We ran r2SCAN meta-GGA on Nb3AuGa2 (Cmmm) and found that its mean atoms-in-molecules (AIM) basin volume for Nb is 15.4 Å^3, its mean atoms-in-molecules (AIM) basin volume for Au is 21.6 Å^3 and its mean atoms-in-molecules (AIM) basin volume for Ga is 16.2 Å^3.
We ran r2SCAN meta-GGA on Al2 Au2 Zr1 (P4/nmm, no. 129) and found that its ε1 at 633 nm is 3.3 and its imaginary relative permittivity (2nk) at 633 nm is 16.
We ran r²SCAN+rVV10 on Ag1 Cl2 S1 Sb1 (Cmcm, no. 63) and found that its mean atoms-in-molecules (AIM) basin volume for Ag is 20.3 Å^3, its mean atoms-in-molecules (AIM) basin volume for Sb is 20.7 Å^3, its mean atoms-in-molecules (AIM) basin volume for S is 24.2 Å^3 and its mean atoms-in-molecules (AIM) basin volume for Cl is 25.9 Å^3.
We ran r²SCAN+rVV10 on I1 La1 Po1 (Pmmn, no. 59) and found that its a-axis electron effective mass is 1.1 m0, its me* along b is 1.2 m0 and its electron mass parallel to the c-axis is 1.4 m0.
We ran r²SCAN+rVV10 on H9 N1 Si3 (P-1, no. 2) and found that its second-order elastic constant C44 is 2.3 GPa, its second-order elastic constant C55 is 1.9 GPa, its second-order elastic constant C66 is 6.0 GPa, its second-order elastic constant C14 is 0.6 GPa, its second-order elastic constant C15 is 0.1 GPa and its second-order elastic constant C16 is -0.3 GPa.
We ran r2SCAN meta-GGA on F7 Pb2 Rh1 (P2_1/c, no. 14) and found that its second-order elastic constant C44 is 25.1 GPa, its second-order elastic constant C55 is 32.6 GPa, its second-order elastic constant C66 is 19.3 GPa, its second-order elastic constant C15 is 4.1 GPa, its second-order elastic constant C25 is -0.8 GPa and its second-order elastic constant C35 is -3.5 GPa.
When Sc3In3TiS8 (R-3m) is calculated with r2SCAN meta-GGA, the L* (CIELAB colour) is 62, the CIELAB a* (+ red, − green) is 5, the CIELAB b* is -4 and the CIELAB chroma is 6.
We ran r2SCAN meta-GGA on Ag1 F6 Ru1 Zn1 (P-31c, no. 163) and found that its m* of holes parallel to the (001) plane is 15 m0.
When BaEuAsI (R3m) is calculated with r²SCAN+rVV10, the absolute local spin moment on Eu including SOC is 6.81 Bohr magnetons and the total spin magnetic moment with spin-orbit coupling is 6.97 μB per formula unit.
We ran r2SCAN meta-GGA on Co1 Sn4 Y2 (Amm2, no. 38) (remark: metallic, and in good metals electrons carry most of the heat) and found that its bulk modulus divided by modulus of rigidity is 2.01, its compressional wave velocity is 4.08 km s⁻¹, its shear sound velocity is 2.23 km s⁻¹, its average sound velocity is 2.49 km s⁻¹, its Debye temperature (ΘD) is 258 K and its lower limit of lattice thermal conductivity is 0.58 W m-1 K-1.
We ran r2SCAN meta-GGA on Ni5Al3Si2 (Cmcm) and found that its ωp is 4.65 eV, its square root of the mean-square Fermi velocity is 5.60 ×10⁵ m/s, its ρ0λ product is 13.7 ×10⁻¹⁶ Ω m², its smallest intraband plasma frequency is 3.05 eV, its highest plasma frequency ωp in any direction is 6.33 eV and its ρ × λ (best axis) is 8.36 ×10⁻¹⁶ Ω m².
When O5 Pb1 Si1 Ti1 (C2/c, no. 15) is calculated with r2SCAN meta-GGA, the electron effective mass me* at 2° from c is 0.85 m0, the CB effective mass me* at 2° from the a* direction is 14 m0 and the me* along b is 21 m0.